{"formula": "Cs3LiTh2S6", "sg": "C2/m", "xc": "r2SCAN+rVV10", "heat of formation [eV per atom]": -1.93}
{"formula": "Sc4FeRh", "sg": "C2/c", "xc": "r2SCAN meta-GGA", "magnetic moment per atom [Bohr magnetons per atom]": 0.00}